Simulation summary

Formula	System	Method	Remark	net growth per cycle (GPC) of Mo at 100 °C [atoms/nm²]	net growth per cycle (GPC) of Mo at 200 °C [atoms/nm²]	net growth per cycle (GPC) of Mo at 300 °C [atoms/nm²]	net growth per cycle (GPC) of Mo at 400 °C [atoms/nm²]
Mo(N(CH3)2)4/CH3CH(CH3)OH thermal ALD process for Mo on Mo(110)	doses: 10 Pa for 2 s then 100 Pa for 10 s, with 5 s purges	a mean-field microkinetic model on optB88-vdW//rev-vdW-DF2 (worse than guessing on published processes)	this model missed its lab check; the model has no sink for the precursor's carbon, so any that stays limits growth; saturation is unsure, as dense layers rebuild the surface; no growth of Mo, with solid C favoured; that may be false, as this functional puts deposition too far uphill	0.00	0.00	0.00	0.00